## Si dangling bond (backed by two O and one Si) with added SH near the interface of SiO2 on Si(110), 1.4 Å from interface 1 on the amorphous SiO2 side
HISS results
remark: one site in one model; the site was built around H, so may be tight; a lower structure may be missing; not checked against measurements
energy released on binding a free SH radical (positive if bound), charge 0 throughout: 3.05 eV
binding energy (positive if bound) relative to a free SH radical (Fermi level at the VBM of Si): 2.28 eV
binding energy (positive if bound) relative to a free SH radical (Fermi level at mid-gap of Si): 2.98 eV
binding energy (positive if bound) relative to a free SH radical (Fermi level at the CBM of Si): 3.05 eV

## V_O+SH near the interface of amorphous HfO2 on amorphous In2O3, 0.6 Å from interface 1 on the amorphous In2O3 side
r²SCAN results
remark: one site in one model; a lower structure may be missing; the passivant doesn't stay bonded at the defect; not checked against measurements
energy released on binding a free SH radical (positive if bound), charge +2 throughout: 1.28 eV
E_bind relative to a free SH radical (Fermi energy at the CBM of amorphous In2O3, positive for exothermic binding): 2.15 eV

## V_O+SH near the interface of amorphous Al2O3 on amorphous InGaZnO4, 0.2 Å from interface 1 on the amorphous InGaZnO4 side
HSE results
remark: one site in one model; a lower structure may be missing; the passivant doesn't stay bonded at the defect; not checked against measurements
energy released on binding a free SH radical (positive if bound), charge +2 throughout: 1.12 eV
binding energy of SH relative to the isolated radical (Fermi energy at the a-InGaZnO4 valence-band maximum, positive if favourable): 4.48 eV
binding energy EB w.r.t. an isolated SH radical (EF = (EC + EV)/2 in a-InGaZnO4, positive means bound): 2.42 eV
E_bind relative to a free SH radical (Fermi energy at the CBM of amorphous InGaZnO4, positive for exothermic binding): 2.38 eV

## Si4O5N2 on (001)-oriented Si, Si dangling bond (backed by three Si, a model of the Pb1 centre) with added SH near the interface, at a depth of 1.1 Å in the Si from interface 2
r²SCAN results
remark: one site in one model; the site was built around H, so may be tight; a lower structure may be missing; not checked against measurements
energy released on binding a free SH radical (positive if bound), charge +1 throughout: 1.36 eV
energy released on binding a free SH radical (positive if bound), charge 0 throughout: 1.53 eV
binding energy (positive if bound) relative to a free SH radical (Fermi level at the VBM of Si): 1.53 eV
binding energy (positive if bound) relative to a free SH radical (Fermi level at mid-gap of Si): 1.53 eV
binding energy (positive if bound) relative to a free SH radical (Fermi level at the CBM of Si): 1.53 eV

## a Si dangling bond (backed by two Si and one O) with added SH near the interface of HfO2/SiO2 on Si(001), 0.6 Å into the Si from interface 1, the upper (001) face of Si against SiO2
HSE results
remark: one site in one model; the site was built around H, so may be tight; a lower structure may be missing; not checked against measurements
energy released on binding a free SH radical (positive if bound), charge 0 throughout: 2.79 eV
binding energy (positive if bound) relative to a free SH radical (Fermi level at the VBM of Si): 2.39 eV
binding energy (positive if bound) relative to a free SH radical (Fermi level at mid-gap of Si): 2.79 eV
binding energy (positive if bound) relative to a free SH radical (Fermi level at the CBM of Si): 2.79 eV

## near-interface O vacancy with incorporated SH in model 2 of the a-SiO2/a-InGaZnO4 stack, 0.5 Å from interface 1 on the amorphous InGaZnO4 side
HISS results
remark: one site in one model; includes a wider rearrangement of the stack; the passivant doesn't stay bonded at the defect; not checked against measurements
energy released on binding a free SH radical (positive if bound), charge +1 throughout: 4.57 eV
E_bind relative to a free SH radical (Fermi energy at the CBM of amorphous InGaZnO4, positive for exothermic binding): 4.11 eV